Formula & Space group & System & Functional & Remark & Result \\
\hline
Sc2GeO5 & C2/c & +1% uniaxial strain along [010] & GGA-PBEsol & doubtful & reciprocal of the direction-averaged inverse hole effective mass 2.688 mₑ \\
Ag₃ClI₂ & Imm2, no. 44 & - & TASK & - & reciprocal of the direction-averaged inverse hole effective mass 0.670 mₑ \\
orthorhombic indium vanadate & - & ε_biax = +1% in the (001) plane & HSE & doubtful & reciprocal of the direction-averaged inverse hole effective mass 1.477 mₑ \\
1:2 ordered perovskite barium magnesium tantalate & - & P = 6 GPa & HLE17 & doubtful & reciprocal of the direction-averaged inverse hole effective mass 1.494 mₑ \\
K₃Nb₂S₁₁ & C2/c, no. 15 & - & LDA & doubtful & reciprocal of the direction-averaged inverse hole effective mass 4.488 mₑ \\
PbHfSiO₅ & C2/c, no. 15 & (100)-plane biaxial strain: +1.5%, cell clamped out of plane & GGA-PBEsol & - & reciprocal of the direction-averaged inverse hole effective mass 1.382 mₑ; E_strain 5.577 meV per atom; avg. in-plane stress (+ = tension) 4.656 GPa \\
C₅H₅Cl₃Ti & P2₁/m, no. 11 & P = 1 GPa & rVV10 & doubtful & reciprocal of the direction-averaged inverse hole effective mass 3.676 mₑ \\
rhombohedral perovskite potassium niobium oxide & - & ε_biax = -3% in the (112̄0) plane & r²SCAN & doubtful & reciprocal of the direction-averaged inverse hole effective mass 1.497 mₑ \\